DFT results

r²SCAN+rVV10 gives K2MgSiTe4 [I-42m] a mean Bader charge (K) of 0.79 e, a mean Bader charge (Mg) of 1.60 e, a mean Bader charge (Si) of 0.85 e and a mean Bader charge (Te) of -1.01 e.
DFT-r2SCAN predicts that Ca2WO5 [Pnma] has a mean Bader charge (Ca) of 1.63 e, a mean Bader charge (W) of 3.13 e and a mean Bader charge (O) of -1.28 e.
r²SCAN+rVV10 gives ErTeI [Pmmn] a mean Bader charge (Er) of 1.83 e, a mean Bader charge (Te) of -1.19 e and a mean Bader charge (I) of -0.64 e.
DFT-r2SCAN predicts that CaLa₂Cu₂ [P4/mbm] has a mean Bader charge (Ca) of 0.91 e, a mean Bader charge (La) of 1.00 e and a mean Bader charge (Cu) of -1.45 e.
DFT-r2SCAN gives Zr₃AlO [Cmcm] a mean Bader charge (Zr) of 1.00 e, a mean Bader charge (Al) of -1.51 e and a mean Bader charge (O) of -1.49 e.